Simulation summary

Task: estimate the HSE06 on r2SCAN geometries result for a Ga atom (bonded to 5 O; 3.34 Å from the defect) at interstitial H (charge +1; as a hydroxyl; nearest metals Ga at 2.3 Å, Ga at 2.4 Å, Ga at 2.7 Å, Ga at 2.7 Å and Ga at 3.0 Å) in amorphous form of Ga2O3 (remark: such values missed their lab check; a learned potential made the glass).
Answer: ⁷¹Ga C_Q -6.5 MHz

Task: estimate the r2SCAN+rVV10 result for lutetium-doped ZrO2 in the polar Pca2_1 phase, Lu on 6.25% of cation sites with compensating V_O on 1.56% of O sites ((111) film at -2% biaxial strain, one quasi-random Zr30Lu2O63 cell, uniform polarization reversal through the tetragonal structure) (remark: this method missed its lab check; probably an upper bound; real films switch at far lower fields).
Answer: forward intrinsic coercive field (maximum-slope estimate from the switching path) 7.5 MV/cm and intrinsic switching field from the maximum slope of the energy path, backward 6.6 MV/cm

Q: What does RPBE on r2SCAN geometries give for Mn diffusing by the vacancy mechanism in AuAl2 (purple plague) (space group Fm-3m) (on Al's site, paired with a vacancy of Al) (remark: the same calculation in r2SCAN missed its lab check)?
A: The activation energy of diffusion at a fixed vacancy concentration is 0.84 eV.

Q: What does HSE06 give for K on Ga's site in wurtzite GaN (space group P63mc) (charge +1, spin 3/2, about Cs symmetry, nucleus: N with 4 Ga at 1.94 to 1.95 Å, 2.87 Å from the atom with the most spin, mean of 3 alike) (remark: a state with opposed spins is lower; the ground state is unsure)?
A: The ¹⁴N principal hyperfine coupling constant (smallest in magnitude) is 0.78 MHz, the ¹⁴N A-tensor eigenvalue of intermediate magnitude is 0.80 MHz, the ¹⁴N hyperfine A-tensor eigenvalue with the largest absolute value is 3.52 MHz and the core-polarization contribution to the ¹⁴N isotropic hyperfine coupling constant is -0.86 MHz.

Task: estimate the r2SCAN+rVV10 on rev-vdW-DF2 geometries result for an ordered monolayer of the thiol C2H6S (R-SH → RS* + ½ H2, R = ethyl) on unmodified rhodium (111) (5.36 molecules per nm², 1 per cell) (remark: not checked against measurements).
Answer: energy change per molecule on reaction of the gas with the uncoated surface (negative if energy is released) -2.10 eV and work function of the bare surface 5.25 eV

Q: What does PBE0-D3(BJ)/SMD//B3LYP-D4 give for the Si-Si cleavage step in aqueous HF2⁻ etching of the silicon beneath the native oxide (modeled with the Si(OSiH3)(SiH3)2-SiH3 cluster) (3 further explicit waters, etchant at 1 mol/L, associative path) (remark: this method missed its lab check)?
A: The Gibbs free energy of the reactant complex relative to the separated reactants at 25 °C is 32.7 kJ/mol, the G_rel of the 1st TS (Si–F formation with 2-fold H transfer, 25 °C, separated reactants as reference) is 57.9 kJ/mol, the free-energy difference at 25 °C (first intermediate, an adduct, minus separated reactants) is 54.9 kJ/mol, the ΔG(IM2) relative to isolated reactants (bond cleaved, new group on central atom, T = 25 °C) is 86.2 kJ/mol and the ΔGPC relative to isolated reactants (T = 25 °C) is -51.6 kJ/mol.

Task: estimate the PBEsol result for the band of the C-N stretch of NH bonded to C and Si (mixed with the rock of CH3 bonded to C; Si-N stretch of NH bonded to C and Si; one mode per cell) at the reacting site before the step O-SiH2(NHtBu)* + H2O → O-SiH2(OH)* + tBuNH2 (earlier: SiH2(NHtBu)2 binds at O-H and loses NHtBu as tBuNH2) on InGaZnO4 (amorphous, surface OH: 6.9 nm⁻²) (1.2 nm² cell) (remark: not checked against measurements; one small patch, and a learned potential made the glass).
Answer: surface-normal component of the infrared intensity per cell 3.6 km/mol

Q: What does r²SCAN give for a self-supporting film (orientation (110), thickness 1.19 nm) of ScAl (space group Pm-3m) (5 atomic layers)?
A: The density of states at the Fermi level is 0.519 states/(eV atom).

Q: What does HSE06 give for interstitial H near the interface of pseudomorphic Ge on Si(001) (0.0 Å into the Si from interface 1, bonded to 1 Ge + 1 Si at charge +1, bonded to 1 Si at charge -1) (remark: one site in one model)?
A: The total spin moment in charge state 0 is 1 μ_B, the nearest-neighbour distance of the H atom (H–Si), q = 0 is 1.594 angstrom, the Q(H) from IAO analysis, charge state 0 is -0.10 e and the peak single-atom spin from Hirshfeld population analysis, on Ge, in the 0 charge state is 0.16 μ_B.

Q: What does r2SCAN with half a core hole give for an O atom (neighbours Zn at 1.91 Å (which has 4 O), In at 2.09 Å (5 O), In at 2.11 Å (5 O); 2.46 Å from the defect) at an O vacancy (charge 0; the missing O was bonded to 2 In and 1 Ga; nearest metals Ga at 1.5 Å, In at 1.7 Å, In at 2.5 Å, Ga at 2.8 Å and Zn at 3.1 Å) in amorphous In-Ga-Zn oxide (In:Ga:Zn = 2:3:1) (1 eV broadening, energy scale calibrated to ZnO's measured peak) (remark: such values missed their lab check; a learned potential made the glass)?
A: The leading-edge position of the O K-edge XAS at σ_abs = 0.25 Mb is 531.43 eV, the spectral centroid Ec of the oxygen K-edge absorption in the range 528 to 548 eV is 538.38 eV, the photon energy of the 1st of 5 absorption maxima at the oxygen K edge is 533.6 eV, the O K-edge XAS peak position (peak 2 of 5) is 537.0 eV, the O K-edge absorption peak energy (3rd of 5 peaks) is 539.4 eV and the O K-edge NEXAFS peak position (4th of 5) is 544.3 eV.

Task: estimate the PBEsol (partly with r2SCAN force constants) + T-matrix and Boltzmann transport result for substitutional La on the C site in 4H-silicon carbide (4H polytype, hexagonal (h) C site, charge +2, 1 unpaired electron, La relaxed off the site, no free-carrier scattering, 1e20 defects/cm³) (remark: the same calculation in r2SCAN missed its lab check on dopants that give free carriers; the defect's scattering is probably a little low; leaves out scattering by the defect's spin or reorientation; from a small supercell, whose images affect the defect strongly; sensitive to a small gap between the defect's levels).
Answer: phonon thermal conductivity normal to the c-axis at room temperature 99.0 W/(m·K) and κL ∥ c at room temperature 90.4 W/(m·K)

Task: estimate the r2SCAN+rVV10//rev-vdW-DF2 result for ligand loss from Mo(N(CH3)2)4* to give Mo(N(CH3)2)3* and N(CH3)2* on silicon-terminated Mo5Si3(110) (remark: the same calculation in rev-vdW-DF2 missed its lab check; the barrier may be far too high, as the top wasn't joined to the reactant; no saddle, as the path falls straight to the products).
Answer: energy barrier of the proposed pathway from the adsorbed reactant 0.05 eV and E_max(proposed path) − E(gas-phase reactant) -2.67 eV

Q: What does r²SCAN give for a complex of S at a substitutional site and Bi at a substitutional site in Si (silicon) (net spin 0 μB at charge +1 and 1 μB at charge 0) (remark: it has rearranged away from the named sites; depends on the cell's size; this method missed its lab check)?
A: The trap level Et − Ev (1+/0) is 0.69 eV and the trap depth Ec − Et (1+/0) is 0.08 eV.

Task: estimate the one-shot HSE06 on r2SCAN+rVV10 orbitals and geometries result for a free-standing (101) slab of tetragonal (P42/nmc) ZrO2 with 6 cation layers (indexed on a 3.6 × 3.6 × 5.2 Å cell, bare, doped with 2 In for Zr and 1 O vacancy per 45 Å² cell, dopants in the second cation layer) (remark: not checked against measurements; the k-mesh can miss a band edge).
Answer: E_vac − E_VBM at the surface closest to the dopants 6.99 eV, ionization energy at the surface far from the dopants 7.89 eV, dopant-side electron affinity 1.93 eV, E_vac − E_CBM at the far surface 2.84 eV and theoretical Eg (counting any surface states) 5.0 eV

Q: What does transition-state theory with Eckart tunneling on ωB97M-V//ωB97X-D3(BJ) give for the gas-phase protolysis SnCl4 + CH3SH → Sn(CH3S)Cl3 + HCl (remark: this method missed its lab check on rates)?
A: The log₁₀ reaction probability per collision (100 °C, high-pressure limit) is -12.5, the log₁₀ reaction probability per collision (200 °C, high-pressure limit) is -10.9, the log₁₀ reaction probability per collision (300 °C, high-pressure limit) is -9.8 and the log₁₀ reaction probability per collision (400 °C, high-pressure limit) is -9.0.

Task: estimate the r2SCAN with half a core hole result for an O atom (neighbours In at 2.10 Å (which has 4 O), In at 2.11 Å (5 O), In at 2.17 Å (5 O); 1.89 Å from the defect) at an O vacancy (charge +2; the missing O was bonded to 2 In and 1 Zn; nearest metals In at 2.4 Å, Zn at 2.6 Å, In at 2.8 Å, In at 3.0 Å and In at 3.1 Å) in a-In-Zn-O (cation ratio In:Zn = 2:1) (remark: such values missed their lab check; a learned potential made the glass).
Answer: O K-edge onset energy relative to that of the same atom in the defect-free cell -0.29 eV and centre-of-gravity shift of the O K-edge absorption spectrum with respect to the same atom in the defect-free cell -0.06 eV